Task: estimate the MACE-MPA-0+D3(BJ) (machine-learned potential) result for monoclinic SrPbTi$_{6}$O$_{14}$ in No. 6.
Answer: elastic Debye temperature θ$_{D}$ 512.1 K

Q: What does MACE-MPA-0 (machine-learned potential) give for orthorhombic Co$_{6}$Cu$_{2}$AgAl$_{6}$ in No. 69 (remark: doubtful: it relaxed to a cell whose proportions differ from the given one's by over 8%)?
A: The elastic Debye temperature θ$_{D}$ is 414.4 K.

Task: estimate the PET-OMat-S (machine-learned potential) result for orthorhombic Ni$_{10}$InSn$_{5}$ in No. 71.
Answer: elastic Debye temperature θ$_{D}$ 258.0 K

Task: estimate the GGA-PBEsol result for orthorhombic Sc$_{6}$Ag$_{5}$Sn in No. 71.
Answer: elastic Debye temperature θ$_{D}$ 272.7 K

Task: estimate the GGA-PBEsol result for monoclinic Mg$_{2}$ZnN$_{2}$ in No. 12.
Answer: elastic Debye temperature θ$_{D}$ 482.6 K

Q: What does GGA-PBEsol give for orthorhombic CaYCu$_{2}$Ga$_{4}$ in No. 38?
A: The elastic Debye temperature θ$_{D}$ is 364.1 K.

Q: What does HSE give for tetragonal CuAgAl$_{2}$Te$_{4}$ in No. 82?
A: The elastic Debye temperature θ$_{D}$ is 219.1 K.

Q: What does r²SCAN give for Ca3MgS3O in Amm2?
A: The elastic Debye temperature θ$_{D}$ is 460.6 K.